Relaxed structures from a DFT study of Al on Cd's site at the Cd core of the Frank partial of interstitial type in CdTe (F-43m)

They can include metastable forms and reference structures, such as a clean host or a free molecule. Learned potentials proposed many of the starting structures, and made any amorphous part.

The host after the guest has left (312 Cd and 312 Te atoms), relaxed in r2SCAN:
624
Lattice="24.1519 -24.6526 0.0031 23.9229 24.6526 -0.1369 0 0 18.5481" pbc="T T T"
Cd 36.188 -7.918 -0.073
Te 25.292 3.323 -0.064
Te 33.474 3.295 -0.087
Cd 28.013 4.253 -0.076
Te 19.869 7.137 -0.06
Te 28.029 7.111 -0.098
Cd 22.593 8.015 -0.075
Cd 38.483 9.242 -0.121
Te 22.684 10.866 -0.088
Cd 25.377 11.8 -0.103
Cd 17.423 12.203 -0.067
Te 25.432 14.643 -0.114
Te 17.394 15.034 -0.08
Cd 28.089 15.644 -0.122
Te 28.094 18.481 -0.128
Cd 25.497 -22.204 0.013
Te 25.309 -19.384 -0.014
Cd 27.944 -18.408 -0.021
Te 27.943 -15.59 -0.022
Cd 30.632 -14.73 -0.02
Te 14.695 -12.563 0.019
Te 30.654 -11.912 -0.029
Te 22.64 -11.825 -0.025
Cd 17.254 -11.276 -0.004
Cd 33.421 -11.295 -0.029
Cd 25.308 -10.843 -0.03
Te 9.511 -9.469 -0.001
Te 17.367 -8.426 -0.005
Te 33.401 -8.438 -0.035
Cd 12.063 -8.162 0.022
Te 25.352 -8.003 -0.034
Cd 19.939 -7.17 -0.02
Cd 28.056 -7.098 -0.036
Te 12.232 -5.335 0.05
Cd 6.785 -5.1 0.018
Te 19.968 -4.308 -0.022
Te 28.113 -4.249 -0.039
Cd 30.851 -3.403 -0.029
Cd 22.642 -3.309 -0.029
Te 6.741 -2.28 0.007
Cd 4.088 -1.376 0.008
Te 22.591 -0.452 -0.043
Te 30.834 -0.524 -0.033
Cd 17.054 0.314 -0.034
Cd 25.301 0.47 -0.043
Te 17.014 3.328 0.019
Cd 19.743 4.254 -0.037
Te 11.862 8.572 0.026
Cd 14.702 8.781 -0.029
Te 14.646 11.65 -0.046
Cd 11.826 5.814 0.299
Te 35.408 -0.897 1.773
Te 8.109 1.565 2.014
Cd 13.682 -1.036 2.09
Cd 45.473 2.394 2.134
Cd 34.578 8.68 2.131
Cd 42.995 -5.151 2.207
Te 16.012 -4.685 2.234
Cd 35.034 -3.77 2.228
Te 43.081 -2.338 2.203
Cd 8.084 -1.233 2.231
Te 40.32 1.355 2.161
Cd 5.414 2.415 2.19
Te 29.419 3.336 2.237
Te 12.861 4.123 2.239
Cd 32.1 4.392 2.221
Te 37.328 4.441 2.22
Cd 39.887 5.702 2.2
Te 23.962 7.085 2.244
Te 32.076 7.277 2.176
Cd 26.668 8.028 2.231
Te 26.734 10.879 2.215
Te 18.654 11.082 2.246
Te 34.697 11.532 2.167
Cd 21.383 11.871 2.23
Cd 29.396 11.914 2.201
Te 21.424 14.708 2.209
Te 29.465 14.767 2.193
Cd 24.113 15.614 2.199
Cd 16.094 16.044 2.247
Cd 32.055 15.966 2.193
Te 24.117 18.447 2.178
Cd 26.767 19.431 2.182
Cd 24.125 23.241 2.155
Te 24.193 -23.241 2.273
Te 21.384 -19.442 2.297
Cd 24.007 -18.409 2.296
Te 16 -16.118 2.33
Te 31.935 -15.727 2.286
Te 23.966 -15.584 2.294
Cd 18.587 -14.926 2.308
Cd 26.623 -14.612 2.287
Te 34.697 -12.324 2.312
Te 18.659 -12.088 2.31
Cd 13.295 -11.754 2.326
Te 26.654 -11.782 2.288
Cd 21.267 -10.933 2.295
Cd 29.355 -10.893 2.285
Te 37.436 -9.023 2.266
Te 21.322 -8.084 2.293
Te 29.406 -8.056 2.28
Cd 15.952 -7.544 2.277
Cd 32.157 -7.285 2.279
Cd 23.991 -7.078 2.288
Te 8.24 -5.856 2.312
Te 40.24 -5.789 2.266
Te 32.226 -4.411 2.273
Te 24.04 -4.229 2.281
Cd 18.564 -3.397 2.296
Cd 26.749 -3.307 2.286
Te 2.841 -2.385 2.319
Te 18.498 -0.511 2.293
Te 26.714 -0.453 2.261
Cd 21.196 0.476 2.276
Cd 29.425 0.473 2.272
Te 21.161 3.337 2.279
Cd 23.9 4.232 2.264
Cd 15.649 4.595 2.262
Te 5.068 5.225 2.276
Cd 7.712 6.118 2.28
Te 15.845 7.513 2.274
Cd 18.598 8.224 2.257
Cd 13.351 12.763 2.264
Te 13.437 -8.915 2.357
Cd 10.815 -4.6 2.368
Cd 40.43 -1.429 2.358
Cd 10.547 9.504 2.375
Te 10.891 -1.761 2.465
Cd 37.725 1.813 3.164
Cd 11.788 5.489 4.449
Cd 25.525 -22.226 4.53
Te 38.727 -1.939 4.504
Cd 44.427 -1.416 4.493
Cd 33.48 0.485 4.504
Te 44.3 1.391 4.478
Te 4.023 1.456 4.474
Cd 41.626 2.221 4.506
Cd 8.997 2.374 4.544
Te 33.487 3.58 4.546
Te 41.375 5.027 4.494
Cd 35.823 5.206 4.517
Te 28.048 7.108 4.546
Te 35.954 8.029 4.504
Cd 30.719 8.147 4.526
Cd 38.506 9.31 4.499
Te 22.69 10.869 4.544
Te 30.765 11.019 4.519
Cd 25.382 11.809 4.532
Cd 33.316 12.319 4.5
Te 25.44 14.653 4.514
Te 17.389 14.996 4.549
Cd 20.134 15.702 4.529
Cd 28.099 15.658 4.508
Te 20.15 18.521 4.512
Te 28.121 18.498 4.487
Cd 22.83 19.415 4.504
Te 22.892 22.245 4.484
Te 25.311 -19.401 4.598
Cd 20.056 -18.537 4.619
Cd 27.945 -18.423 4.593
Te 20.002 -15.723 4.625
Te 27.93 -15.603 4.598
Cd 22.63 -14.654 4.615
Cd 30.613 -14.741 4.584
Te 14.707 -12.511 4.641
Te 30.637 -11.922 4.602
Te 22.643 -11.821 4.615
Cd 33.396 -11.284 4.627
Cd 17.264 -11.227 4.614
Cd 25.312 -10.84 4.609
Te 9.52 -9.487 4.648
Te 17.352 -8.382 4.598
Te 33.364 -8.44 4.602
Te 25.362 -7.999 4.605
Cd 36.146 -7.917 4.59
Cd 19.942 -7.174 4.608
Cd 28.066 -7.089 4.602
Cd 6.811 -5.063 4.604
Te 36.057 -5.041 4.614
Cd 38.885 -4.737 4.556
Te 19.98 -4.313 4.595
Te 28.14 -4.242 4.598
Cd 14.701 -3.942 4.629
Cd 30.884 -3.378 4.596
Cd 22.651 -3.303 4.593
Te 6.846 -2.232 4.568
Cd 4.163 -1.363 4.602
Te 30.775 -0.504 4.591
Te 22.618 -0.447 4.583
Cd 17.106 0.416 4.62
Cd 25.334 0.472 4.587
Te 25.31 3.324 4.58
Te 16.969 3.371 4.58
Cd 28.035 4.249 4.57
Cd 19.726 4.258 4.588
Te 8.982 5.179 4.604
Te 19.868 7.141 4.576
Cd 22.594 8.016 4.563
Te 11.845 8.334 4.625
Cd 14.653 8.75 4.574
Te 14.608 11.615 4.579
Cd 17.39 12.164 4.56
Cd 12.042 -8.121 4.679
Te 14.597 -1.082 4.678
Cd 36.142 -0.005 4.703
Te 12.15 -5.285 4.755
Te 11.737 1.772 4.947
Cd 11.576 -1.089 5.088
Cd 37.829 1.91 5.999
Cd 40.407 -1.463 6.696
Cd 45.615 2.402 6.749
Te 40.235 -5.795 6.832
Cd 42.989 -5.155 6.823
Te 43.074 -2.346 6.768
Te 7.688 1.406 6.8
Te 37.353 4.534 6.831
Cd 39.922 5.761 6.791
Te 34.689 11.559 6.843
Cd 29.396 11.916 6.838
Te 21.43 14.697 6.842
Te 29.458 14.768 6.829
Cd 24.12 15.606 6.833
Cd 32.043 15.976 6.82
Te 24.146 18.439 6.812
Cd 26.798 19.43 6.806
Cd 24.184 23.252 6.776
Te 24.328 -23.229 6.882
Te 21.41 -19.443 6.924
Te 29.209 -19.388 6.923
Cd 24.028 -18.41 6.915
Te 31.911 -15.697 6.912
Te 23.982 -15.585 6.926
Cd 18.599 -14.897 6.939
Cd 26.641 -14.62 6.923
Te 34.698 -12.384 6.916
Te 18.652 -12.06 6.935
Te 26.656 -11.789 6.925
Cd 21.266 -10.923 6.933
Cd 29.355 -10.902 6.924
Te 37.433 -9.055 6.894
Te 21.316 -8.075 6.928
Te 29.406 -8.063 6.92
Cd 15.983 -7.604 6.947
Cd 32.155 -7.279 6.923
Cd 23.986 -7.071 6.918
Te 16.099 -4.752 6.932
Te 32.237 -4.407 6.917
Te 24.03 -4.222 6.914
Cd 18.612 -3.381 6.914
Cd 26.741 -3.304 6.905
Te 2.899 -2.384 6.91
Cd 8.098 -1.406 6.95
Te 18.545 -0.502 6.915
Te 26.713 -0.45 6.917
Cd 21.231 0.482 6.901
Cd 29.428 0.47 6.917
Te 40.413 1.34 6.886
Cd 5.082 2.455 6.875
Te 21.154 3.343 6.905
Te 29.43 3.335 6.898
Cd 23.893 4.235 6.894
Cd 32.112 4.392 6.878
Cd 7.717 6.164 6.908
Te 23.967 7.086 6.879
Te 32.072 7.281 6.88
Te 15.817 7.501 6.907
Cd 26.672 8.029 6.864
Cd 18.591 8.216 6.893
Cd 34.552 8.717 6.852
Cd 10.543 9.426 6.915
Te 26.735 10.879 6.85
Te 18.647 11.07 6.875
Cd 21.38 11.86 6.86
Cd 13.346 12.739 6.901
Cd 16.086 16.041 6.852
Te 16.007 -16.072 6.953
Cd 13.304 -11.768 6.966
Te 13.45 -8.932 6.979
Te 8.179 -5.846 6.951
Cd 35.055 -3.783 7.04
Cd 15.91 4.55 6.97
Cd 10.707 -4.518 7.085
Te 12.984 4.738 7.105
Te 35.427 -0.921 7.474
Te 10.769 -1.748 7.601
Te 12.027 2.154 7.656
Te 14.539 -0.911 8.818
Cd 9.224 2.53 8.81
Cd 44.405 -1.422 9.066
Te 44.382 1.391 9.062
Cd 41.76 2.356 9.148
Te 41.407 5.121 9.101
Te 35.973 7.884 9.136
Cd 38.489 9.265 9.142
Cd 28.091 15.643 9.15
Te 20.165 18.528 9.124
Te 28.095 18.479 9.137
Cd 22.844 19.431 9.12
Te 22.901 22.259 9.08
Te 25.293 -19.394 9.245
Cd 20.106 -18.501 9.244
Cd 27.93 -18.424 9.246
Te 27.931 -15.606 9.246
Cd 30.62 -14.754 9.249
Cd 22.65 -14.647 9.246
Te 30.635 -11.938 9.242
Te 22.646 -11.816 9.248
Cd 33.404 -11.337 9.235
Cd 25.314 -10.838 9.239
Te 33.374 -8.486 9.222
Te 25.35 -7.999 9.236
Cd 36.166 -7.995 9.241
Cd 19.943 -7.164 9.248
Cd 28.052 -7.095 9.228
Cd 38.992 -4.863 9.216
Te 19.971 -4.302 9.249
Te 28.113 -4.245 9.225
Cd 14.672 -3.755 9.159
Cd 30.857 -3.413 9.215
Cd 22.646 -3.305 9.236
Te 39.262 -2.098 9.179
Te 30.846 -0.524 9.22
Te 22.603 -0.447 9.234
Cd 17.053 0.314 9.241
Cd 33.567 0.373 9.229
Cd 25.318 0.47 9.235
Te 3.959 1.439 9.232
Te 25.297 3.323 9.217
Te 33.53 3.336 9.186
Cd 19.741 4.254 9.235
Cd 28.019 4.251 9.206
Cd 35.878 5 9.206
Te 9.052 5.27 9.219
Te 19.867 7.136 9.209
Te 28.03 7.11 9.194
Cd 22.592 8.014 9.195
Cd 30.689 8.169 9.195
Cd 14.697 8.776 9.239
Te 22.684 10.865 9.18
Te 30.753 11.035 9.172
Te 14.641 11.644 9.217
Cd 25.377 11.799 9.169
Cd 17.42 12.187 9.193
Cd 33.293 12.357 9.158
Te 25.433 14.641 9.153
Te 17.4 15.015 9.164
Cd 20.146 15.711 9.156
Cd 25.478 -22.215 9.251
Te 20.019 -15.692 9.253
Te 14.697 -12.541 9.287
Cd 17.258 -11.265 9.265
Te 9.509 -9.46 9.284
Te 17.37 -8.416 9.266
Cd 12.062 -8.158 9.302
Te 12.23 -5.331 9.329
Cd 6.786 -5.104 9.289
Te 36.166 -5.137 9.301
Te 6.745 -2.283 9.271
Cd 4.092 -1.379 9.255
Te 17.013 3.328 9.291
Te 11.857 8.567 9.297
Cd 37.133 -0.231 9.644
Cd 11.819 5.811 9.574
Cd 37.887 1.882 11.15
Te 8.089 1.563 11.288
Cd 40.708 -1.345 11.444
Cd 13.672 -1.038 11.365
Cd 45.529 2.399 11.42
Cd 34.56 8.688 11.437
Te 24.126 18.44 11.444
Cd 24.165 23.237 11.4
Cd 32.087 -7.426 11.541
Te 40.316 -5.861 11.505
Te 16.014 -4.686 11.51
Te 32.078 -4.564 11.542
Cd 26.74 -3.307 11.546
Te 43.283 -2.377 11.456
Cd 8.071 -1.235 11.506
Te 26.739 -0.453 11.541
Cd 21.197 0.474 11.548
Cd 29.465 0.45 11.546
Te 40.679 1.444 11.532
Cd 5.386 2.401 11.463
Te 29.429 3.316 11.521
Te 12.855 4.118 11.512
Cd 23.893 4.234 11.537
Cd 32.126 4.304 11.496
Cd 15.644 4.59 11.534
Te 37.454 4.602 11.504
Cd 40.038 5.789 11.461
Te 23.953 7.086 11.52
Te 32.094 7.207 11.484
Te 15.839 7.507 11.544
Cd 26.656 8.032 11.51
Cd 18.593 8.214 11.526
Te 26.727 10.883 11.495
Te 18.651 11.07 11.509
Te 34.693 11.535 11.463
Cd 21.38 11.862 11.498
Cd 29.387 11.924 11.493
Cd 13.35 12.718 11.545
Te 21.428 14.698 11.475
Te 29.458 14.775 11.475
Cd 24.115 15.608 11.467
Cd 16.116 15.982 11.506
Cd 32.052 15.968 11.48
Cd 26.774 19.429 11.45
Cd 18.903 19.476 11.468
Te 24.242 -23.248 11.551
Te 21.389 -19.441 11.576
Te 29.201 -19.439 11.552
Cd 24.014 -18.425 11.571
Te 16.031 -16.051 11.595
Te 31.924 -15.743 11.558
Te 23.962 -15.599 11.571
Cd 18.625 -14.891 11.582
Cd 26.618 -14.638 11.562
Te 34.69 -12.346 11.581
Te 18.667 -12.06 11.582
Cd 13.298 -11.757 11.604
Te 26.624 -11.811 11.564
Cd 29.324 -10.953 11.56
Cd 21.277 -10.919 11.568
Te 37.456 -9.075 11.559
Te 13.438 -8.917 11.635
Te 21.321 -8.073 11.565
Te 29.336 -8.121 11.554
Cd 15.954 -7.545 11.553
Cd 23.991 -7.074 11.559
Te 8.233 -5.854 11.592
Cd 10.809 -4.601 11.647
Te 24.034 -4.225 11.551
Cd 34.868 -4.009 11.598
Cd 18.566 -3.399 11.569
Te 2.878 -2.389 11.582
Te 18.498 -0.512 11.567
Te 21.156 3.336 11.553
Cd 7.695 6.102 11.554
Cd 10.537 9.484 11.649
Te 10.881 -1.762 11.743
Te 34.581 -1.084 11.651
Cd 36.919 -0.12 12.98
Te 39.009 -2.049 13.592
Cd 44.565 -1.398 13.748
Cd 11.78 5.483 13.722
Cd 25.516 -22.237 13.841
Cd 38.945 -4.842 13.762
Te 6.839 -2.229 13.849
Cd 33.475 0.419 13.84
Te 44.418 1.401 13.799
Te 4.018 1.452 13.766
Cd 8.986 2.368 13.817
Te 33.549 3.357 13.812
Cd 28.024 4.245 13.837
Cd 35.885 5.109 13.826
Te 41.426 5.103 13.807
Te 28.042 7.103 13.82
Cd 22.582 8.019 13.837
Te 35.95 7.95 13.777
Cd 30.72 8.125 13.805
Cd 38.491 9.278 13.769
Te 22.679 10.871 13.822
Te 30.765 10.999 13.797
Cd 25.369 11.815 13.808
Cd 17.396 12.131 13.835
Cd 33.313 12.31 13.797
Te 25.429 14.659 13.794
Te 17.411 14.959 13.818
Cd 20.151 15.682 13.804
Cd 28.086 15.669 13.786
Te 20.185 18.499 13.789
Te 28.11 18.507 13.769
Cd 22.858 19.406 13.781
Te 23.003 22.231 13.761
Te 25.299 -19.412 13.887
Cd 20.115 -18.505 13.918
Cd 27.935 -18.438 13.873
Te 20.02 -15.698 13.906
Te 27.924 -15.618 13.876
Cd 30.609 -14.76 13.86
Cd 22.648 -14.643 13.894
Te 14.702 -12.534 13.916
Te 30.632 -11.943 13.878
Te 22.64 -11.813 13.892
Cd 33.395 -11.315 13.902
Cd 17.255 -11.237 13.891
Cd 25.309 -10.842 13.887
Te 9.518 -9.496 13.931
Te 33.366 -8.474 13.874
Te 17.349 -8.389 13.874
Te 25.344 -8.004 13.883
Cd 36.154 -7.976 13.872
Cd 19.939 -7.178 13.885
Cd 28.048 -7.103 13.88
Cd 6.802 -5.058 13.882
Te 36.116 -5.101 13.912
Te 19.979 -4.316 13.87
Te 28.095 -4.254 13.873
Cd 14.699 -3.946 13.903
Cd 30.838 -3.426 13.859
Cd 22.65 -3.305 13.868
Cd 4.151 -1.367 13.892
Te 30.783 -0.537 13.902
Te 22.62 -0.449 13.855
Cd 17.101 0.412 13.893
Cd 25.337 0.467 13.856
Cd 41.793 2.325 13.939
Te 25.303 3.32 13.852
Te 16.963 3.367 13.854
Cd 19.719 4.257 13.861
Te 8.973 5.174 13.877
Te 19.858 7.14 13.852
Te 11.84 8.327 13.903
Cd 14.65 8.732 13.851
Te 14.612 11.594 13.863
Cd 12.042 -8.129 13.958
Te 12.148 -5.292 14.03
Te 14.591 -1.086 13.952
Te 11.729 1.77 14.219
Cd 11.57 -1.091 14.365
Cd 37.724 1.911 14.597
Cd 40.637 -1.317 15.737
Te 43.202 -2.355 16.004
Te 40.273 -5.843 16.069
Cd 43.01 -5.164 16.082
Cd 34.887 -3.753 16.149
Te 34.962 -0.805 16.099
Te 7.689 1.406 16.082
Te 40.222 1.402 16.05
Cd 45.617 2.391 16.132
Cd 32.122 4.291 16.133
Te 37.395 4.349 16.071
Cd 39.881 5.744 16.072
Te 32.095 7.195 16.122
Cd 26.659 8.031 16.131
Cd 34.575 8.654 16.139
Te 26.725 10.882 16.121
Te 34.7 11.503 16.118
Cd 21.377 11.862 16.144
Cd 29.385 11.922 16.101
Te 21.427 14.7 16.135
Te 29.45 14.772 16.1
Cd 24.115 15.612 16.119
Cd 16.114 15.996 16.117
Cd 32.035 15.98 16.094
Te 24.14 18.445 16.112
Cd 26.793 19.434 16.095
Cd 24.18 23.252 16.108
Te 24.33 -23.23 16.21
Te 21.411 -19.45 16.239
Te 29.209 -19.388 16.203
Cd 24.027 -18.416 16.21
Te 15.987 -16.087 16.229
Te 31.911 -15.697 16.193
Te 23.977 -15.592 16.209
Cd 18.583 -14.91 16.212
Cd 26.637 -14.631 16.202
Te 34.698 -12.382 16.203
Te 18.643 -12.071 16.212
Cd 13.304 -11.791 16.244
Te 26.645 -11.801 16.202
Cd 21.256 -10.93 16.211
Cd 29.344 -10.927 16.196
Te 37.455 -9.072 16.175
Te 21.309 -8.081 16.207
Te 29.381 -8.089 16.194
Cd 15.982 -7.613 16.224
Cd 32.133 -7.347 16.194
Cd 23.978 -7.078 16.2
Te 8.174 -5.843 16.226
Te 16.099 -4.76 16.206
Te 32.138 -4.477 16.189
Te 24.019 -4.228 16.195
Cd 18.611 -3.386 16.189
Cd 26.727 -3.311 16.195
Te 2.897 -2.381 16.212
Cd 8.092 -1.406 16.231
Te 18.541 -0.507 16.186
Te 26.705 -0.458 16.194
Cd 21.226 0.48 16.17
Cd 29.417 0.455 16.215
Cd 5.084 2.455 16.161
Te 21.148 3.341 16.178
Te 29.418 3.317 16.157
Cd 23.885 4.235 16.165
Cd 15.91 4.547 16.246
Cd 7.717 6.164 16.184
Te 23.957 7.087 16.151
Te 15.817 7.498 16.188
Cd 18.59 8.215 16.174
Cd 10.543 9.427 16.195
Te 18.645 11.07 16.166
Cd 13.348 12.721 16.183
Te 13.452 -8.951 16.253
Cd 10.704 -4.52 16.358
Te 12.983 4.737 16.377
Te 10.765 -1.751 16.878
Te 12.028 2.152 16.927
Cd 36.966 -1.365 18.08
Te 14.54 -0.912 18.089
Cd 9.233 2.534 18.083
Te 39.558 -2.13 18.263
Cd 41.543 2.32 18.348
Te 36.179 -5.025 18.437
Cd 39.025 -4.88 18.424
Cd 14.672 -3.756 18.429
Cd 44.331 -1.404 18.404
Cd 33.566 0.307 18.413
Te 44.21 1.406 18.371
Cd 35.845 4.882 18.393
Te 41.343 5.1 18.405
Te 36 7.782 18.41
Cd 30.691 8.162 18.409
Te 30.753 11.029 18.418
Cd 33.295 12.348 18.412
Cd 20.14 15.728 18.443
Te 20.139 18.549 18.423
Cd 22.822 19.445 18.411
Te 22.835 22.277 18.39
Cd 20.051 -18.524 18.534
Te 19.994 -15.711 18.53
Cd 22.627 -14.659 18.522
Te 3.969 1.442 18.525
Te 9.059 5.274 18.492
